| formula | space group | case | lab value | method | remark | result |
|---|---|---|---|---|---|---|
| the gas-phase ion-pair formation e⁻ + Se(NH2)(OiPr) → Se(OiPr)⁺ + NH2⁻ + e⁻ | - | - | - | B2GP-PLYP-D3(BJ)//ωB97X-D3(BJ) | not checked against measurements | thermochemical reaction threshold ΔE(0 K) 10.14 eV |
| the gas-phase reaction Cu(dmap) + H2O → Cu(OH) + Hdmap | - | dmap: 1-dimethylamino-2-propoxo | - | transition-state theory on PBE0-D3(BJ) | not checked against measurements; the saddle lies below the separated products; the reactants first form a complex; the barrier from the reactants' complex may be much higher | log10(k′/s⁻¹), with k′ the pseudo-first-order rate constant at 100 Pa co-reactant and 200 °C 3.2; log10(k′/s⁻¹), with k′ the pseudo-first-order rate constant at 100 Pa co-reactant and 300 °C 4.0; log10(k′/s⁻¹), with k′ the pseudo-first-order rate constant at 100 Pa co-reactant and 400 °C 4.5 |
| gas-phase reaction Al(NiPr2)3 → Al(NHiPr)(NiPr2)2 + propene | - | - | - | transition-state theory on PBE0-D3(BJ) | not checked against measurements | log10 of the high-pressure-limit rate constant in s⁻¹ at 200 °C -16.3; log10 of the high-pressure-limit rate constant in s⁻¹ at 300 °C -11.2; log10 of the high-pressure-limit rate constant in s⁻¹ at 400 °C -7.6 |
| Ba3Rh4Ge16 | I4/mmm, tetragonal | crystal structure from r2SCAN | - | HSE06 | - | ρ₀λ product along a (constant mean free path approximation) 18.3 ×10⁻¹⁶ Ω m²; ρ₀λ product along c (constant mean free path approximation) 30.3 ×10⁻¹⁶ Ω m²; ρλ product (constant mean free path, from the direction-averaged conductivity) 21.1 ×10⁻¹⁶ Ω m² |
| the reaction H2* → 2 H* on Al-terminated RuAl(100) precovered with 7.4 Al per nm² | - | 1.07 nm² cell | - | r2SCAN+rVV10//rev-vdW-DF2 | not checked against measurements; a stray imaginary mode, so a lower structure may lie near | reaction energy for separately adsorbed reactants and products 0.11 eV |
| elementary reaction Rh(acac)3(ads) → Rh(acac)2(ads) + acac(ads) on the Rh(111) surface | - | acac: acetylacetonate | - | r2SCAN+rVV10//rev-vdW-DF2 | the same calculation in rev-vdW-DF2 missed its lab check; the energy of spin polarization is rev-vdW-DF2's; only an estimate, as no saddle converged; the slab's lower magnetic state isn't used | forward activation barrier from the adsorbed reactant 0.94 eV; ETS − E(gas-phase reactant) -2.33 eV |
| SiH2Cl2 adsorbed on bare AlN(10-10) | - | coverage 1.08 per nm², reacted: split into SiH2Cl (on Al and N) and Cl (on Al), 1 Si-Cl bond opened | - | HSE06-D3//r2SCAN+rVV10 | not checked against measurements; other products may be lower | adsorption energy with surface reaction, referenced to the gas-phase molecule (exothermic negative) -4.26 eV |
| tetramethylethylenediamine adsorbed on hydroxylated α-Al2O3(0001), with 15.3 bridging OH per nm² | - | coverage 0.73 × 10¹⁴ cm⁻², molecular state | - | ωB97M-V//r2SCAN+rVV10 | not checked against measurements | electronic adsorption energy ΔE_ads, exothermic negative -1.18 eV |
| Pca21-phase Hf0.5Zr0.5O2 with tin on 6.25% of its cation sites and charge-uncompensated vacancies on 3.12% of its O sites | - | σ = 0, single SQS configuration, Hf15Zr15Sn2O62 | - | r2SCAN+rVV10 | not checked against measurements | polycrystalline bulk modulus in the Hill approximation 192 GPa; Hill shear modulus, GH 102 GPa |
| Zn-doped polar orthorhombic ZrO2 (Pca2₁) with Zn on 3.12% of cation sites and charge-compensating vacancies on 1.56% of O sites | - | ε_biax = 0%, (001) film, one Zr31ZnO63 SQS, monodomain, axes: 1 long, 3 along P (P = 0 in fluorite) | - | LDA | not checked against measurements | C44 79 GPa; C55 82 GPa; C66 117 GPa |
| the gas-phase dissociative electron attachment e⁻ + SeH(OMe) → Se(OMe) + H⁻ | - | - | - | ωB97M-V//ωB97X-D3(BJ) | not checked against measurements | thermochemical reaction threshold ΔE(0 K) 2.16 eV |
| the reactant complex of the gas-phase reaction HfCp2Cl2 + HOSiH2OSiH2OH → Hf(OSiH2OSiH2OH)Cp2Cl + HCl | - | singlet; path: proton relay through the neighboring OH; second reactant: a molecular model of a pair of neighbouring silanols; surface modeled: silica | - | PBE0-D3(BJ)//ωB97X-D3(BJ) | not checked against measurements | ΔH(298 K) relative to separated reactants -49.2 kJ mol⁻¹ |
| heavily beryllium-doped GaN (P63mc, 6.25% of the gallium replaced, 2.7×10²¹ dopant atoms/cm³) | - | periodic dopants in charge state q = 0, undoped lattice parameters from r2SCAN, w/o SOC | - | TASK on r2SCAN geometries | the same calculation in HSE06 missed its lab check | computed Eg(charged) − Eg(neutral) for the undoped host with as many holes in jellium 0.077 eV; optical band gap widening (undoped host, same hole concentration, jellium background) 0.566 eV; hole optical effective mass (undoped host, same hole concentration, jellium background) 1.40 m_0; unscreened plasma frequency ħω_p (undoped host, same hole density, compensating jellium) 1.64 eV |
| amorphous In-Ga-Zn-O (In:Ga:Zn = 2:1:1) | - | Ga atom (bonded to 5 O at 1.88 to 2.02 Å), sample 4, generated by quenching, no defect introduced | - | r2SCAN with semicore states | such values missed their lab check; a learned potential made the glass | ⁷¹Ga quadrupolar coupling constant C_Q 16.9 MHz |
| delta-Ni2Al3 | - | - | formation enthalpy -282.42 kJ/mol, or -0.58542 eV/atom (298 K) | optB88-vdW//rev-vdW-DF2 | - | formation energy per atom -0.65 eV per atom |
| Sc–Cu pair (neutral atoms, isolated) | - | lowest-energy state found, separate α and β spatial orbitals | - | scalar-relativistic MP2 | less sure, as one determinant describes the pair poorly; unlike r2SCAN's | number of unpaired electrons (nα − nβ) at r = 0.25 Å 0.00 |
| OH-terminated m-HfO2(-111) (terminal OH: 2.3 nm⁻², bridging OH: 2.3 nm⁻²) | - | F atom (bonded to C, and to Hf of the surface) of intact adsorbed CHF3, adsorbed at an areal density of 0.76/nm² | - | HSE06 ΔSCF on r2SCAN+rVV10 geometries | its lab check passed, but had no case like this | BE(F 1s) relative to E_vac of the surface prior to adsorption (single-line experimental calibration) 693.37 eV |
| aqueous cleavage of the Si-O bond of Si(CH3)(OH)2-OSiH3 (a cluster model of a low-k organosilicate) by HF with acetic acid | - | microsolvated by 3 additional H2O, c(preassociated etchant) = 1 mol/L, associative path | - | ωB97M-V/SMD//B3LYP-D4 | this method missed its lab check; the change with temperature is unreliable | ΔG‡(80 °C, largest rise from reactants or any earlier minimum) 70.5 kJ mol⁻¹; log10 of the pseudo-first-order Eyring rate constant per bond in s⁻¹ at 80 °C and 1 mol/L preassociated etchant 2.4 |
| monoclinic (P21/c) ZrO2 with Ba on 3.12% of the cation sites and compensating vacancies on 1.56% of the O sites | - | clamped to the polar phase's (001) plane at +3% biaxial strain, in its own lowest orientation, one quasi-random Zr31BaO63 cell | - | LDA | not checked against measurements | mean static dielectric constant at fixed strain 20.1; static out-of-plane κ at fixed strain, long and twofold axes in the film plane 21.9; average ion-clamped dielectric constant ε∞ 5.24; minimum principal value of the static relative permittivity tensor at fixed strain 17.2; intermediate principal value of the clamped static dielectric tensor 21.1; maximum principal static dielectric constant, strain-clamped 22.0 |
| AlN (wurtzite), Y content 16.7% of cation sites | - | (0001) film, -3% biaxial strain, one Al40Y8N48 SQS, single-domain | - | r2SCAN+rVV10 | not checked against measurements | piezoelectric coefficient e33 1.16 C m⁻²; piezoelectric coefficient e31 -0.84 C m⁻²; piezoelectric coefficient e15 -0.67 C m⁻²; clamped-film piezoelectric coefficient e31,f -1.26 C m⁻² |
| W | Im-3m, cubic | freestanding [111]-oriented nanowire, 0.94 nm in diameter,, 12 atoms in one repeat length | - | PBEsol on rescaled r2SCAN geometries | - | electronic density of states at the Fermi energy, N(EF) 0.999 states/(eV atom) |
| reduced-density amorphous InGaZnO4 (ρ = 4.75 g cm⁻³) | - | O atom (bonded to 1 In, 1 Ga and 1 Zn at 1.80 to 2.11 Å), sample 8, generated by quenching, no defect introduced | - | HSE06 on r2SCAN geometries | such values missed their lab check; a learned potential made the glass | ¹⁷O quadrupolar coupling constant C_Q 4.14 MHz |
| excess Cu atom in non-crystalline La2Si2O7 | - | εF = Eg/2, referenced to the VBM | - | PBEsol on r2SCAN geometries | not checked against measurements; a learned potential made the glass | thermodynamically stable charge state 1 e |
| AlCl3···SiHCl3 precursor complex on the gas-phase silylation pathway to Al(SiCl3)Cl2 + HCl | - | spin multiplicity 1 | - | ωB97X-D3(BJ) | - | entropy difference ΔS vs. free reactants (298 K, 1 bar) -147.9 J/(mol K); length of the additional Al-Cl bond between the two reactants 2.45 angstrom; order of the additional aluminum-chlorine bond between the two reacting species from Mayer analysis 0.43; Hirshfeld fragment charge (first reactant) -0.24 e |
| 4H-SiC | - | N_{i}-N_{i} associate, 4H polytype, charge 0, C1 symmetry, atom: the defect's N with the shorter distance to its nearest C, with 1 C and 2 Si as neighbours | - | r2SCAN | - | on-site IFC along the stiffest principal axis (rest of the lattice fixed) 71.8 eV/Å²; on-site IFC (intermediate axis, other atoms fixed) 33.3 eV/Å²; on-site force constant along the softest direction (all other atoms fixed) 6.02 eV/Å² |
| amorphous SiO2 with 4.1 OH per square nanometre, following O-H* + MoCl5 → O-MoCl4* + HCl | - | reaction MoCl4* + H2 → MoHCl3* + HCl, lateral cell area: 1.45 nm² | - | r2SCAN+rVV10 | not checked against measurements; from a constrained structure, not a true saddle; one patch of a glass that a learned potential made; the precursor's own reaction is doubtful; the slab has a lower form | ETS − E(separated reactants) 0.84 eV |
| SiMe3(NHSiMe3) adsorbed on bare monoclinic WO3(001) | - | coverage 0.92 per nm², reacted: split into Si2C5H16N (on O) and CH3O (with O from the surface, unbound), 1 Si-C bond opened | - | RPBE-D3//r2SCAN+rVV10 | not checked against measurements; electrons probably enter the slab's conduction band, so it's sensitive to the cell and method; other products may be lower | adsorption energy with surface reaction, referenced to the gas-phase molecule (exothermic negative) -1.19 eV |
| amorphous In-Ga-Zn-O (In:Ga:Zn = 5:1:3) | - | O atom (bonded to 2 In and 2 Zn; 3.80 Å from the defect) at interstitial H (charge -1; as H on metal; nearest metals In at 1.8 Å, In at 2.3 Å, In at 2.4 Å, Zn at 2.7 Å and In at 3.4 Å) | - | LAK on r2SCAN geometries | such values missed their lab check; a learned potential made the glass; usually not the lowest form at this charge; includes a lasting rearrangement of the glass | ¹⁷O quadrupolar coupling constant C_Q 2.27 MHz |
| Ir(111) with one fcc-bound O atom per four top-layer Ir atoms (2×2 periodicity) | - | C atom (bonded to 3 H and Si; one of 3 alike) of intact adsorbed SiMe3(NMe2), adsorbed at an areal density of 0.98/nm² | - | PBEsol ΔSCF on r2SCAN+rVV10 geometries | its lab check passed, but had no case like this; at best metastable, as a reacted form is lower | EB(C 1s) (EF = 0, calibrated to one experimental line) 283.85 eV |
| β-Si3N4(0001) with 6.0 NH2 and 6.0 NH per nm², after adsorbing 5.3 HCl per nm² | - | lateral cell area of 1.50 nm² | - | r2SCAN+rVV10 | - | ΔE_vac vs. the unmodified surface (referenced to the potential deep in the slab) 1.45 eV |
| Ga-doped polar orthorhombic Hf0.5Zr0.5O2 (Pca2₁) with Ga on 6.25% of cation sites and charge-compensating vacancies on 1.56% of O sites | - | (001) film, -2% epitaxial strain, one Hf15Zr15Ga2O63 SQS supercell | - | LDA | not checked against measurements | cell length a 5.082 angstrom; lattice constant b 4.886 angstrom; c-axis length 5.081 angstrom |
| gaseous PtO3 | - | name: platinum trioxide | - | ωB97M-V//ωB97X-D3(BJ) | - | O 2p AO contribution to the excess-electron MO (optimized anion) 74 %; Pt 5d AO contribution to the excess-electron MO (optimized anion) 24 %; rms radius of the added electron's orbital at the anion equilibrium geometry 1.6 angstrom |